[TASK] a Si vacancy near the interface of Si2N2O on Si(001), 2.3 Å into the Si from interface 1, at a site bonded to 4 Si (remark: one site in one model; shallow levels aren't counted; a nearby site is lower; a lower state of another sort isn't counted; includes a wider rearrangement of the stack): stable charge with the Fermi level at the VBM of Si = 1 e, stable charge with the Fermi level at the CBM of Si = 0.00 e
[r2SCAN] added Cl atom at a regular Si-Si bond near the Si4O5N2/Si(001) interface, at a depth of 1.0 Å in the Si from interface 1 (remark: one site in one model; shallow levels aren't counted; the passivant doesn't stay bonded at the defect): stable charge with the Fermi level at the VBM of Si = 1 e, stable charge with the Fermi level at the CBM of Si = -1 e
[HSE06] Pt_Si + H near the Si3N4/Si(001) interface, at a depth of 3.9 Å in the Si from interface 1 (remark: one site in one model; shallow levels aren't counted): stable charge with the Fermi level at the VBM of Si = 1 e, stable charge with the Fermi level at the CBM of Si = -1 e
[HISS] a Si dangling bond (backed by two Si and one O) with As in place of the Si near the interface of Al2O3 on Si(001), 0.6 Å into the Si from interface 2, the lower (001) face of Si against Al2O3 (remark: one site in one model; shallow levels aren't counted): stable charge with the Fermi level at the VBM of Si = 0.00 e, stable charge with the Fermi level at the CBM of Si = -2 e
[HSE06] interstitial H near the interfaces of HfO2 over SiO2 on Si(001), amorphous SiO2 at its second interface with HfO2 (interface 3), 2.8 Å into the SiO2, with 1 O bond(s) at charge +1 and 1 Si bond(s) at charge -1 (remark: one site in one model; shallow levels aren't counted; includes a wider rearrangement of the stack; its rebonding leaves an atom further out short of a bond): stable charge with the Fermi level at the VBM of Si = 1 e, stable charge with the Fermi level at the CBM of Si = -1 e